Task: estimate the DD-PBE0 on HSE06 geometries result for Cu in an interstitial position paired with a N atom occupying an O lattice site in monoclinic HfO2 [P2_1/c, no. 14] (charge +1, spin 1/2, on the O site with 3 Hf at a mean 2.08 Å, about C1 symmetry, nucleus: Hf with 6 O at 2.05 to 2.23 Å and 1 N at 2.14 Å, 2.9 Å from the atom with the most spin).
Answer: Voronoi atomic spin population ρ -0.004 electrons

Task: estimate the DFT-HSE06 result for Mg on Si's site next to interstitial F in 4H-SiC [P63mc] (4H polytype, charge +1, spin 1, on the quasi-cubic site of Si, about Cs symmetry, nucleus: F with 1 C at 1.45 Å and 1 Mg at 1.78 Å, part of the defect, 2.53 Å from the atom with the most spin).
Answer: Voronoi atomic spin population ρ 0.038 electrons, s-orbital spin population in the atom's PAW sphere 0.001 electrons and p contribution to the site's PAW-sphere spin magnetisation 0.027 electrons

Task: estimate the r2SCAN on HSE06 geometries result for a Ti atom occupying a Hf lattice site paired with a La atom occupying a Hf lattice site in ordered Hf0.5Zr0.5O2 [Pc, no. 7] (polar orthorhombic phase, Hf and Zr in alternate (001) planes, charge 0, spin 1/2, about C1 symmetry, nucleus: La with 8 O at 2.21 to 3.00 Å, part of the defect, 4.7 Å from the atom with the most spin) (remark: a lower, rearranged state exists).
Answer: Voronoi atomic spin population ρ 0.007 electrons

Task: estimate the PBEsol on HSE06 geometries result for Na in an interstitial position paired with a substitutional Pt atom in Si (charge 0, spin 1/2, about C1 symmetry, nucleus: Si with 1 Pt at 2.33 Å and 3 Si at 2.33 to 2.38 Å, 2.33 Å from the atom with the most spin) (remark: the ground state is unsure).
Answer: Voronoi atomic spin population ρ 0.108 electrons